Simulation summary

Formula; Symmetry; System; Theory; Result; experiment
YCa4O5; I4/m; (310) face; DFT (r2SCAN); WF 3.13 eV; -
ordered BeTe0.75Se0.25; P-43m; -; DD-r²SCANH with spin-orbit coupling; minimum direct energy gap less the fundamental gap with the dielectric-dependent hybrid DD-r²SCANH 0.00 eV; -
CsLiBe2I6; P1; -; r²SCAN+rVV10; enthalpy of formation -1.04 eV/atom; -
Sc3P2Te; P-3m1; spin-orbit: if heavy; Ziman's formula (on r²SCAN's electron-phonon coupling, with PBEsol's spin-orbit correction); relative increase in electron-phonon resistivity with temperature at 300 K in r²SCAN (spin-orbit correction included, if any) 0.398 % per K; -
ordered In0.5Ga0.5As0.5P0.5; Pmm2; -; hybrid DFT (HSE06); calculated VBM–CBM gap 1.08 eV; -
CuRh5Y6; Cmmm; -; DFT (r2SCAN); volume 20.1 Å³/atom; -
tungsten disilicide; Fddd; -; DFT (r2SCAN); "shear elastic modulus 193 GPa; Young's modulus 455 GPa"; WSi2 (I4/mmm): shear modulus 204 GPa, Young's modulus 468 GPa
InCd; P4/mmm; -; r²SCAN+rVV10; volume 23.3 Å³/atom; -
BiCa5LiS2F10; I4mm; (103) face; r²SCAN+rVV10; surface energy 0.68 J/m2; -
MoO2; Fm-3m; -; r²SCAN+U; "shear elastic modulus 178 GPa; Young's modulus 444 GPa"; -
SnPtSb2; Immm; -; r²SCAN+rVV10; enthalpy of formation -0.33 eV/atom; -
cubic antiperovskite Na3HTe; -; temperature: 900, bands: hse06, carriers: holes, doping: 19; AMSET without the carriers' screening of phonons (r²SCAN's bands fitted to HSE06's, with spin-orbit coupling); "thermoelectric power from AMSET for 10¹⁹ holes/cm³ at 900 K 640 uV/K; p-type PF_max (AMSET, 900 K) 10.2 μW/(cm K²); p-type PF_max (AMSET, best axis, 900 K) 10.2 μW/(cm K²); AMSET peak σS² along the most favorable axis divided by σS² along the least favorable axis at equal p-type doping and 900 K 1.0; ZT_max (p-type, T = 900 K, κ_ph assumed) 0.76"; -
Ti3Ru3P2S; P-6; -; r²SCAN+rVV10; volume 13.5 Å³/atom; -
orthorhombic silicon diarsenide; Pbam; -; phonons at Γ and the response to a field (r²SCAN+rVV10); "AMSET input static dielectric constant ε_0 10.8; effective polar optical phonon energy 36 meV"; -
W3TaC4; P-6m2; (30-31) face; DFT (r2SCAN); surface energy 3.53 J/m2; -
Sc5Sb4Se; I4/m; spin-orbit: if heavy; the Boltzmann equation for a metal (r²SCAN, scaled by Ziman's formula, with PBEsol's spin-orbit correction); electrical resistivity due to phonon scattering at 77 K in the Ziman approximation, using r2SCAN with any correction for spin-orbit interaction 3.06 μΩ cm; -
InS; Pnnm; -; AMSET without the carriers' screening of phonons (r²SCAN's bands fitted to HSE06's, with spin-orbit coupling); "μ_p at 900 K from AMSET 7 cm2/V·s; p-type PF_max (AMSET, 900 K) 6.3 μW/(cm K²); thermoelectric power from AMSET for 10¹⁹ holes/cm³ at 900 K 433 uV/K; ZT_max (p-type, T = 900 K, κ_ph assumed) 0.46; μ_h (AMSET, 900 K, second-best axis) 7 cm2/V·s; Fröhlich scattering rate for holes in the pristine material at 900 K 289.6 per ps"; -
WNbCsTe4; Pbcm; temperature: 600, bands: hse06, carriers: holes, doping: 19; r²SCAN's bands fitted to HSE06's (with spin-orbit coupling); input bandgap (HSE06+SOC) 0.99 eV; -
RuMoB4; Pmma; -; time-dependent r²SCAN; energy of the dominant peak in the electron energy-loss spectrum from time-dependent DFT 26.0 eV; -
RbCuSe4; P212121; temperature: 300, mass of: Rb, mass: 204.4; Boltzmann equation in r²SCAN+rVV10, with Rb's mass set to 204.4; "directionally averaged κ_L at 300 K from the r2SCAN phonon BTE with one element's mass altered 0.55 W/mK; phonon thermal conductivity κ_ph in the highest-κ direction at 300 K, from the Boltzmann equation with r2SCAN and a modified mass for one element 0.89 W/mK; r2SCAN BTE phonon thermal conductivity κ_ph in the direction of poorest heat conduction at 300 K, with one element assigned a different mass 0.36 W/mK; κ_lat anisotropy ratio (max/min) at 300 K from the r2SCAN phonon BTE with mass substitution on a single element 2.50; r2SCAN BTE isotope-pure κ_ph at T = 300 K, averaged over directions, with one element assigned a different mass 0.56 W/mK; mean relative phonon linewidth at 300 K (BTE, r2SCAN, one element's mass changed) 3.70 %"; -
Ni6SiO8; Fm-3m; -; DFT (r2SCAN); enthalpy of formation -1.53 eV/atom; -
beta-silver gallium oxide; -; -; DFT (r2SCAN); enthalpy of formation -1.33 eV/atom; -
Mn7Co3O11; P21; -; r²SCAN+U; Young's modulus 86 GPa; -
ScMn3O6; Ia-3; gap: own, wavelength: 193, period: 100, width: 30, height: 150; r²SCAN, with independent particles; "film refractive index at 193 nm 2.05; k (film, λ = 193 nm) 1.19"; -